{"formula": "amorphous SnO2", "case": "one Ne atom, at one cell's lowest site, centred 2.35 Å from the nearest atom of the undisturbed glass, closest contact Ne to O 2.45 Å", "xc": "r2SCAN on r2SCAN+rVV10 geometries", "remark": "not checked against measurements; a learned potential made the glass", "solution energy (relative to the free gas, negative if bound) [eV]": 0.65}